Computed values

crystal  space group  method  remark  E_form [eV per atom]  expt.
TaCo2Al  Fm-3m  SevenNet-l3i5 (machine-learned potential)  -  -0.50  -
tetragonal BeCu₂PbSe₄  I4̄2m  DFT (LDA)  doubtful: it includes the strain energy of another functional's geometry  -0.30  -
monoclinic GeSSe  P2/m  MACE-MPA-0 (machine-learned potential)  -  -0.06  -
hexagonal CaGe₂Rh₃  P6/mmm  DFT (LDA)  -  -0.75  -
trigonal ordered Mg₀.₅Hg₀.₅S₀.₂₅Se₀.₇₅  P3m1  PET-MAD-S 1.6 (machine-learned potential)  -  -0.86  -
orthorhombic ordered SnHgSe₀.₅Te₁.₅  Cmmm  DFT (r2SCAN)  -  -0.19  -
hexagonal AuScSn  P6̄2m  hybrid DFT (HSE06)  doubtful: it includes the strain energy of another functional's geometry  -0.67  -
orthorhombic RuSi₂  Immm  DFT (LDA)  -  -0.41  RuSi2 (phase not stated): formation enthalpy -16 kcal/mol (298 K)